Relaxed structures from a DFT study of Sn on Cd's site at the Te core of the 30° Shockley partial in CdTe (F-43m)

They can include metastable forms and reference structures, such as a clean host or a free molecule. Learned potentials proposed many of the starting structures, and made any amorphous part.

The defect in the perfect supercell (Cd287SnTe288), relaxed in r2SCAN:
576
Lattice="24.0947 -22.7167 0 24.0947 22.7167 0 0 0 18.5481" pbc="T T T"
Te 24.091 -19.875 0
Cd 26.768 -18.931 0.001
Te 18.738 -16.094 0
Te 26.765 -16.092 0.001
Cd 21.414 -15.146 0
Cd 29.441 -15.145 0.003
Te 13.387 -12.305 0
Te 21.414 -12.306 0
Te 29.431 -12.306 0.005
Cd 16.063 -11.358 0
Cd 24.09 -11.359 0
Cd 32.102 -11.35 0.021
Te 16.063 -8.517 0
Te 24.093 -8.519 -0.001
Te 32.116 -8.514 0.004
Cd 10.711 -7.569 0
Cd 18.74 -7.57 0
Cd 26.768 -7.57 -0.001
Te 10.711 -4.729 0
Te 18.741 -4.73 -0.001
Te 26.773 -4.731 0
Te 34.833 -4.695 0.003
Cd 5.357 -3.784 0.001
Cd 13.387 -3.782 -0.001
Cd 21.418 -3.786 -0.001
Cd 29.451 -3.784 0.001
Te 5.357 -0.944 0.001
Te 13.388 -0.942 -0.001
Te 21.42 -0.946 -0.001
Te 29.453 -0.945 0
Te 45.512 -0.941 0.001
Cd -0.002 0.002 0
Cd 8.034 0.002 0.001
Cd 16.064 0.006 -0.001
Cd 24.098 0.001 -0.001
Te 8.035 2.843 0
Te 16.064 2.848 -0.001
Te 24.098 2.84 -0.001
Te 32.129 2.84 -0.001
Te 40.157 2.836 0
Cd 10.713 3.79 0.002
Cd 26.777 3.787 -0.001
Cd 34.808 3.783 0
Cd 42.832 3.782 -0.001
Te 10.716 6.632 0.004
Te 26.775 6.627 0
Te 34.805 6.624 0
Cd 21.424 7.574 0.002
Cd 29.453 7.574 0
Cd 37.482 7.572 0
Te 29.453 10.414 -0.001
Cd 24.101 11.363 -0.002
Cd 32.13 11.36 0
Te 24.102 14.201 0.004
Te 32.129 14.2 0
Cd 26.779 15.149 0.002
Te 26.774 17.987 0.001
Cd 34.772 -7.512 0.065
Cd 16.14 11.347 0.136
Te 16.12 14.227 0.098
Cd 22.752 -18.932 2.319
Te 22.752 -16.092 2.32
Te 30.785 -16.09 2.319
Cd 17.4 -15.147 2.318
Cd 25.427 -15.146 2.32
Te 17.4 -12.306 2.318
Te 25.424 -12.306 2.321
Te 33.464 -12.303 2.32
Cd 12.05 -11.357 2.318
Cd 20.076 -11.358 2.318
Cd 28.098 -11.357 2.325
Te 12.049 -8.517 2.318
Te 20.077 -8.518 2.318
Te 28.102 -8.518 2.32
Te 36.132 -8.525 2.332
Cd 14.726 -7.57 2.318
Cd 22.754 -7.572 2.317
Cd 30.776 -7.566 2.323
Te 6.695 -4.731 2.319
Te 14.726 -4.73 2.318
Te 22.757 -4.733 2.317
Te 30.792 -4.728 2.319
Te 38.802 -4.693 2.295
Cd 9.372 -3.785 2.319
Cd 17.402 -3.783 2.317
Cd 25.434 -3.785 2.318
Cd 33.472 -3.777 2.312
Cd 41.494 -3.798 2.314
Te 41.492 -0.951 2.314
Te 1.339 -0.944 2.318
Te 9.371 -0.945 2.319
Te 17.402 -0.943 2.317
Te 25.436 -0.946 2.318
Te 33.465 -0.939 2.319
Cd 4.015 0.001 2.318
Cd 12.048 0 2.319
Cd 20.08 0.001 2.316
Cd 28.114 0.001 2.317
Cd 36.152 -0.018 2.304
Cd 44.165 -0.002 2.318
Te 4.015 2.841 2.318
Te 12.048 2.841 2.321
Te 20.081 2.841 2.314
Te 28.113 2.841 2.318
Te 36.145 2.828 2.315
Te 44.171 2.839 2.319
Cd 6.692 3.786 2.318
Cd 14.722 3.79 2.317
Cd 22.759 3.784 2.317
Cd 30.792 3.787 2.317
Cd 38.819 3.783 2.317
Te 14.72 6.632 2.315
Te 22.761 6.625 2.318
Te 30.79 6.627 2.318
Te 38.818 6.624 2.318
Cd 17.413 7.519 2.331
Cd 9.365 7.573 2.32
Cd 25.439 7.574 2.318
Cd 33.468 7.572 2.318
Te 25.438 10.414 2.317
Te 33.468 10.413 2.318
Cd 12.05 11.348 2.311
Cd 20.115 11.368 2.326
Cd 28.116 11.361 2.317
Te 20.089 14.204 2.323
Te 28.116 14.2 2.32
Cd 30.793 15.146 2.319
Cd 22.767 15.151 2.325
Te 22.754 17.988 2.315
Cd 25.432 18.933 2.317
Cd 38.775 -7.508 2.37
Te 17.455 10.36 2.395
Te 24.094 -19.876 4.637
Cd 26.77 -18.93 4.637
Te 18.738 -16.091 4.637
Te 26.771 -16.09 4.637
Cd 21.414 -15.144 4.638
Cd 29.447 -15.143 4.638
Te 13.386 -12.305 4.637
Te 21.413 -12.304 4.638
Te 29.448 -12.303 4.637
Cd 16.062 -11.358 4.636
Cd 24.089 -11.357 4.64
Cd 32.124 -11.353 4.639
Te 16.063 -8.518 4.636
Te 24.09 -8.518 4.638
Te 32.12 -8.515 4.638
Cd 10.712 -7.571 4.638
Cd 18.739 -7.57 4.636
Cd 26.766 -7.568 4.639
Cd 34.794 -7.562 4.647
Te 10.71 -4.731 4.637
Te 18.74 -4.73 4.636
Te 26.773 -4.729 4.637
Te 34.803 -4.726 4.637
Te 42.835 -4.728 4.638
Cd 5.356 -3.783 4.637
Cd 13.387 -3.785 4.637
Cd 21.418 -3.788 4.635
Cd 29.451 -3.782 4.636
Cd 37.483 -3.777 4.631
Te 5.355 -0.944 4.637
Te 13.387 -0.945 4.637
Te 21.42 -0.948 4.633
Te 29.45 -0.943 4.637
Te 37.48 -0.939 4.639
Te 45.511 -0.945 4.636
Cd -0.002 0.001 4.637
Cd 8.032 0.002 4.637
Cd 16.063 0.001 4.636
Cd 24.097 -0.001 4.636
Cd 32.128 0.005 4.637
Cd 40.161 -0.001 4.632
Te 8.032 2.842 4.637
Te 16.064 2.842 4.635
Te 24.099 2.839 4.635
Te 32.128 2.844 4.637
Te 40.157 2.84 4.637
Cd 10.708 3.788 4.638
Cd 18.748 3.768 4.642
Cd 26.777 3.786 4.636
Cd 34.809 3.782 4.631
Cd 42.833 3.785 4.637
Te 10.71 6.629 4.637
Te 26.777 6.626 4.636
Te 34.805 6.623 4.636
Cd 13.387 7.574 4.64
Cd 21.428 7.57 4.638
Cd 29.454 7.574 4.636
Cd 37.481 7.572 4.636
Te 13.386 10.414 4.637
Te 21.438 10.41 4.646
Te 29.455 10.414 4.635
Cd 24.113 11.362 4.641
Cd 32.133 11.359 4.637
Te 16.066 14.204 4.637
Te 24.104 14.2 4.641
Te 32.13 14.199 4.637
Cd 26.78 15.15 4.638
Cd 18.745 15.154 4.64
Te 26.773 17.988 4.636
Cd 21.418 18.933 4.636
Te 18.756 6.606 4.651
Cd 16.057 11.368 4.655
Cd 22.753 -18.931 6.955
Te 22.754 -16.091 6.956
Te 30.788 -16.089 6.956
Cd 17.4 -15.144 6.956
Cd 25.43 -15.144 6.956
Te 17.399 -12.304 6.956
Te 25.431 -12.304 6.955
Te 33.464 -12.303 6.955
Cd 12.049 -11.358 6.956
Cd 20.075 -11.357 6.956
Cd 28.108 -11.356 6.955
Cd 36.138 -11.351 6.955
Te 12.049 -8.518 6.956
Te 20.076 -8.517 6.956
Te 28.105 -8.517 6.955
Te 36.145 -8.514 6.955
Cd 14.726 -7.572 6.956
Cd 22.752 -7.57 6.955
Cd 30.78 -7.567 6.955
Cd 38.824 -7.563 6.955
Te 6.694 -4.729 6.956
Te 14.725 -4.732 6.956
Te 22.756 -4.731 6.955
Te 30.787 -4.729 6.955
Te 38.816 -4.727 6.956
Cd 9.372 -3.784 6.955
Cd 17.402 -3.785 6.955
Cd 25.434 -3.784 6.956
Cd 33.466 -3.782 6.955
Cd 41.493 -3.782 6.956
Te 1.338 -0.944 6.956
Te 9.371 -0.944 6.956
Te 17.401 -0.945 6.955
Te 25.434 -0.945 6.956
Te 33.464 -0.942 6.956
Te 41.495 -0.944 6.956
Cd 4.015 0.001 6.955
Cd 12.047 0.002 6.955
Cd 20.084 -0.015 6.956
Cd 28.112 0.002 6.956
Cd 36.141 0.006 6.956
Cd 44.172 -0.001 6.956
Te 4.015 2.841 6.956
Te 12.048 2.842 6.956
Te 20.09 2.824 6.956
Te 28.113 2.842 6.956
Te 36.142 2.845 6.956
Te 44.172 2.839 6.956
Cd 6.691 3.787 6.956
Cd 14.727 3.784 6.955
Cd 22.763 3.782 6.955
Cd 30.791 3.789 6.956
Cd 38.821 3.785 6.956
Te 14.728 6.626 6.955
Te 22.766 6.622 6.956
Te 30.79 6.629 6.956
Te 38.818 6.626 6.956
Cd 9.369 7.574 6.955
Cd 17.405 7.57 6.955
Cd 25.443 7.572 6.956
Cd 33.47 7.569 6.956
Te 17.412 10.41 6.955
Te 25.45 10.411 6.956
Te 33.468 10.41 6.956
Cd 20.089 11.362 6.956
Cd 28.125 11.362 6.955
Te 20.083 14.199 6.956
Te 28.118 14.201 6.956
Cd 22.761 15.149 6.956
Cd 30.794 15.148 6.956
Te 22.757 17.987 6.956
Cd 25.434 18.933 6.956
Te 24.094 -19.876 9.274
Cd 26.77 -18.93 9.274
Te 18.738 -16.091 9.274
Te 26.77 -16.09 9.274
Cd 21.414 -15.145 9.274
Cd 29.446 -15.143 9.273
Te 13.386 -12.305 9.275
Te 21.413 -12.305 9.273
Te 29.448 -12.303 9.273
Cd 16.062 -11.358 9.275
Cd 24.089 -11.357 9.271
Cd 32.124 -11.353 9.272
Te 16.063 -8.518 9.275
Te 24.091 -8.518 9.273
Te 32.12 -8.515 9.273
Cd 10.712 -7.57 9.275
Cd 18.739 -7.571 9.275
Cd 26.766 -7.568 9.272
Cd 34.794 -7.561 9.263
Te 10.71 -4.73 9.274
Te 18.74 -4.731 9.275
Te 26.773 -4.729 9.274
Te 34.803 -4.726 9.274
Te 42.835 -4.728 9.274
Cd 5.355 -3.783 9.275
Cd 13.387 -3.785 9.274
Cd 21.418 -3.788 9.276
Cd 29.451 -3.782 9.276
Cd 37.483 -3.777 9.281
Te 5.355 -0.944 9.274
Te 13.387 -0.945 9.274
Te 21.42 -0.949 9.278
Te 29.45 -0.943 9.274
Te 37.48 -0.939 9.273
Te 45.511 -0.945 9.276
Cd -0.002 0.001 9.275
Cd 8.032 0.002 9.274
Cd 16.064 0.001 9.275
Cd 24.097 -0.001 9.276
Cd 32.128 0.005 9.274
Cd 40.161 -0.001 9.28
Te 8.032 2.842 9.274
Te 16.064 2.842 9.276
Te 24.099 2.839 9.276
Te 32.128 2.844 9.275
Te 40.157 2.839 9.275
Cd 10.708 3.789 9.273
Cd 18.747 3.768 9.269
Cd 26.776 3.786 9.275
Cd 34.809 3.782 9.281
Cd 42.833 3.785 9.275
Te 10.71 6.629 9.274
Te 18.756 6.606 9.26
Te 26.777 6.626 9.276
Te 34.805 6.623 9.276
Cd 13.387 7.574 9.271
Cd 21.428 7.57 9.273
Cd 29.454 7.574 9.275
Cd 37.481 7.572 9.275
Te 13.385 10.414 9.273
Te 21.438 10.41 9.266
Te 29.455 10.414 9.276
Cd 16.057 11.368 9.256
Cd 24.113 11.362 9.271
Cd 32.133 11.359 9.275
Te 16.066 14.203 9.273
Te 24.103 14.2 9.271
Te 32.13 14.199 9.274
Cd 26.779 15.15 9.274
Cd 18.745 15.154 9.272
Te 26.773 17.989 9.275
Cd 21.418 18.933 9.276
Cd 38.775 -7.509 11.54
Te 17.455 10.36 11.516
Cd 22.752 -18.932 11.592
Te 22.752 -16.092 11.592
Te 30.785 -16.09 11.592
Cd 17.4 -15.147 11.593
Cd 25.427 -15.145 11.591
Te 17.4 -12.306 11.593
Te 25.424 -12.306 11.59
Te 33.464 -12.303 11.591
Cd 12.05 -11.357 11.593
Cd 20.076 -11.358 11.593
Cd 28.098 -11.356 11.585
Te 12.049 -8.517 11.594
Te 20.077 -8.518 11.593
Te 28.102 -8.518 11.59
Te 36.132 -8.524 11.578
Cd 14.725 -7.57 11.593
Cd 22.754 -7.573 11.593
Cd 30.776 -7.566 11.588
Te 6.695 -4.73 11.592
Te 14.725 -4.73 11.593
Te 22.757 -4.733 11.594
Te 30.792 -4.728 11.593
Te 38.802 -4.693 11.617
Cd 9.372 -3.784 11.592
Cd 17.402 -3.783 11.593
Cd 25.434 -3.785 11.593
Cd 33.472 -3.777 11.599
Cd 41.494 -3.798 11.598
Te 41.493 -0.951 11.598
Te 1.339 -0.944 11.593
Te 9.371 -0.944 11.592
Te 17.402 -0.943 11.594
Te 25.436 -0.946 11.594
Te 33.465 -0.939 11.592
Cd 4.015 0.001 11.593
Cd 12.048 0 11.592
Cd 20.08 0.001 11.595
Cd 28.114 0.001 11.594
Cd 36.152 -0.018 11.607
Cd 44.165 -0.002 11.594
Te 4.015 2.841 11.593
Te 12.048 2.841 11.591
Te 20.081 2.841 11.597
Te 28.113 2.841 11.594
Te 36.145 2.828 11.597
Te 44.171 2.839 11.593
Cd 6.692 3.786 11.593
Cd 14.722 3.79 11.594
Cd 22.759 3.785 11.593
Cd 30.791 3.787 11.595
Cd 38.819 3.783 11.595
Te 14.72 6.632 11.596
Te 22.761 6.625 11.594
Te 30.79 6.627 11.594
Te 38.818 6.624 11.593
Cd 17.413 7.52 11.581
Cd 9.365 7.573 11.591
Cd 25.439 7.574 11.594
Cd 33.468 7.572 11.593
Te 25.438 10.414 11.595
Te 33.468 10.413 11.594
Cd 12.05 11.349 11.599
Cd 20.115 11.368 11.586
Cd 28.116 11.361 11.594
Te 20.088 14.204 11.59
Te 28.115 14.2 11.592
Cd 30.792 15.147 11.592
Cd 22.766 15.151 11.588
Te 22.754 17.988 11.597
Cd 25.431 18.933 11.594
Cd 34.774 -7.512 13.847
Cd 16.138 11.344 13.776
Te 16.119 14.225 13.813
Te 24.092 -19.875 13.911
Cd 26.768 -18.931 13.911
Te 18.738 -16.094 13.912
Te 26.766 -16.091 13.91
Cd 21.414 -15.146 13.912
Cd 29.442 -15.145 13.908
Te 13.387 -12.305 13.911
Te 21.414 -12.306 13.911
Te 29.432 -12.305 13.905
Cd 16.063 -11.358 13.911
Cd 24.09 -11.359 13.911
Cd 32.102 -11.349 13.889
Te 16.063 -8.517 13.911
Te 24.093 -8.519 13.911
Te 32.117 -8.513 13.907
Cd 10.711 -7.569 13.912
Cd 18.739 -7.57 13.911
Cd 26.768 -7.57 13.911
Te 10.711 -4.729 13.911
Te 18.741 -4.73 13.911
Te 26.773 -4.731 13.911
Te 34.833 -4.695 13.908
Te 42.821 -4.696 13.939
Cd 5.356 -3.784 13.911
Cd 13.387 -3.782 13.911
Cd 21.419 -3.786 13.911
Cd 29.451 -3.784 13.91
Te 37.486 -0.974 13.921
Te 5.357 -0.944 13.911
Te 13.388 -0.941 13.912
Te 21.42 -0.946 13.912
Te 29.453 -0.945 13.912
Te 45.512 -0.941 13.911
Cd -0.002 0.002 13.912
Cd 8.034 0.002 13.91
Cd 16.064 0.006 13.912
Cd 24.098 0 13.912
Cd 32.133 -0.001 13.918
Cd 40.152 -0.006 13.922
Te 8.035 2.843 13.911
Te 16.064 2.848 13.913
Te 24.098 2.84 13.912
Te 32.129 2.84 13.912
Te 40.157 2.836 13.912
Cd 10.712 3.79 13.909
Cd 18.743 3.79 13.916
Cd 26.776 3.787 13.912
Cd 34.808 3.783 13.912
Cd 42.832 3.782 13.913
Te 10.715 6.632 13.907
Te 18.743 6.632 13.921
Te 26.776 6.627 13.912
Te 34.805 6.624 13.911
Cd 13.388 7.599 13.914
Cd 21.424 7.574 13.909
Cd 29.453 7.574 13.912
Cd 37.481 7.572 13.912
Te 13.395 10.447 13.93
Te 21.422 10.414 13.915
Te 29.453 10.414 13.912
Cd 24.101 11.363 13.914
Cd 32.13 11.36 13.912
Te 24.101 14.201 13.908
Te 32.129 14.2 13.912
Cd 26.778 15.149 13.91
Cd 18.807 15.203 13.921
Te 26.774 17.987 13.911
Cd 21.407 18.938 13.914
Cd 37.571 -3.822 14.068
Cd 22.745 -18.938 16.23
Te 22.75 -16.096 16.23
Te 30.766 -16.107 16.23
Cd 17.4 -15.146 16.23
Cd 25.425 -15.148 16.23
Te 33.37 -12.355 16.23
Te 17.4 -12.305 16.23
Te 25.426 -12.308 16.23
Cd 12.049 -11.357 16.23
Cd 20.076 -11.358 16.23
Cd 28.101 -11.358 16.229
Cd 35.985 -11.37 16.23
Te 12.049 -8.517 16.23
Te 20.077 -8.518 16.23
Te 28.107 -8.519 16.23
Te 36.026 -8.488 16.23
Cd 14.726 -7.57 16.23
Cd 22.754 -7.572 16.229
Cd 30.782 -7.565 16.229
Te 38.817 -5.056 16.23
Te 6.696 -4.729 16.23
Te 14.726 -4.729 16.23
Te 22.757 -4.732 16.23
Te 30.788 -4.729 16.23
Cd 9.372 -3.782 16.23
Cd 17.402 -3.782 16.229
Cd 25.435 -3.785 16.23
Cd 33.471 -3.798 16.23
Cd 41.313 -3.824 16.23
Te 33.472 -0.951 16.23
Te 41.484 -0.976 16.23
Te 1.337 -0.947 16.23
Te 9.373 -0.942 16.23
Te 17.402 -0.942 16.23
Te 25.436 -0.946 16.23
Cd 4.014 -0.005 16.23
Cd 12.049 0.006 16.23
Cd 20.081 -0.001 16.23
Cd 28.114 0 16.23
Cd 36.155 -0.005 16.23
Cd 44.155 -0.02 16.23
Te 4.008 2.834 16.23
Te 12.051 2.848 16.23
Te 20.084 2.84 16.23
Te 28.114 2.84 16.23
Te 36.143 2.837 16.23
Te 44.166 2.826 16.23
Cd 6.684 3.771 16.23
Cd 14.726 3.799 16.23
Cd 22.761 3.788 16.23
Cd 30.792 3.787 16.23
Cd 38.82 3.783 16.23
Te 14.726 6.643 16.23
Te 22.759 6.628 16.23
Te 30.79 6.627 16.23
Te 38.819 6.624 16.23
Cd 9.353 7.521 16.23
Cd 17.399 7.602 16.23
Cd 25.438 7.574 16.23
Cd 33.469 7.571 16.23
Te 25.438 10.414 16.23
Te 33.467 10.412 16.23
Te 17.377 10.45 16.23
Cd 20.07 11.35 16.23
Cd 28.116 11.362 16.23
Sn 14.723 13.276 16.23
Te 20.098 14.193 16.23
Te 28.114 14.201 16.23
Cd 30.791 15.148 16.23
Cd 22.774 15.153 16.23
Te 22.756 17.989 16.23
Cd 25.432 18.931 16.23
Cd 37.57 -3.821 18.392
Te 42.822 -4.696 18.521
Te 37.486 -0.973 18.539
Cd 32.133 -0.001 18.542
Cd 40.151 -0.006 18.538
Cd 18.743 3.79 18.543
Te 18.744 6.632 18.539
Cd 13.388 7.6 18.545
Te 13.397 10.448 18.528
Te 21.422 10.414 18.545
Cd 18.809 15.204 18.54
Cd 21.408 18.938 18.546
